Computed values

r2SCAN+SOC run on BaCa2Sn (Cmcm), (001) surface, 13.5 Å film finished: surface energy σ = 0.62 J/m²
GGA-PBEsol run on As2 Cr1(110) surface (#12), 8.8 Å film (remark: doubtful) finished: surface energy σ = 1.17 J/m²
r²SCAN run on B2 Pb1 Se4(100) surface (#97), 11.1 Å film finished: surface energy σ = 0.24 J/m²
r²SCAN run on Pb4 S2 Se3 Sn1(010) surface (#8), 8.5 Å film finished: surface energy σ = 0.24 J/m²
PET-OMAD-S (machine-learned potential) run on C1 Si7 Sn2(11-20) surface (#160), 3.8 Å film finished: surface energy σ = 1.01 J/m²
r²SCAN run on Ba1 P1 Pd1(11-20) surface (#187), 10.4 Å film finished: surface energy σ = 0.88 J/m²
GGA-PBEsol run on Au1 Sn2(001) surface (#15), 8.6 Å film finished: surface energy σ = 0.67 J/m²
SevenNet-0 (machine-learned potential) run on Ga4 Mg1 Yb1(11-20) surface (#187), 6.5 Å film (remark: doubtful: the cells may differ in a second way, such as a distortion that only some of them made, so their differences needn't come from the stated change) finished: surface energy σ = 0.63 J/m²